Calculated properties

Formula  Symmetry  System  Method  Energy of hydrolysis to H2Se [eV per H₂O]
monoclinic ZnHg2Se3  No. 9  anion: Se  r²SCAN+rVV10  0.48